Task: estimate the GGA-PBEsol result for TiMoRu6 (P-6m2).
Answer: ρ_calc 11.30 g/cm^3, average nearest-neighbor distance 2.655 Å, lattice parameter along the a axis 5.450 Å, lattice parameter c 4.287 Å and Ti-site bond length averaged over the 12 nearest neighbours 2.687 Å

Q: What does GGA-PBEsol give for Ti3SiS8 (C2/m)?
A: The ρ_calc is 3.344 g/cm^3, the average nearest-neighbor distance is 2.327 Å, the lattice parameter along the a axis is 10.59 Å, the b is 6.777 Å, the lattice parameter c is 5.925 Å and the conventional unit cell angle β is 90.62 deg.

Task: estimate the GGA-PBEsol result for Hg4BeSeTe4 (R3m).
Answer: ρ_calc 7.503 g/cm^3, average nearest-neighbor distance 2.653 Å, lattice parameter along the a axis 4.431 Å, lattice parameter c 54.71 Å and Be-site bond length averaged over the 4 nearest neighbours 2.578 Å

Task: estimate the GGA-PBEsol result for AsTe (Fm-3m) ((001) in-plane biaxial strain of -0.5%).
Answer: ρ_calc 6.771 g/cm^3, average nearest-neighbor distance 2.911 Å, d_min(Te–first shell) 2.911 Å, longest Te bond length in the first coordination shell 2.931 Å and strain component in the direction normal to (001) 0.212 %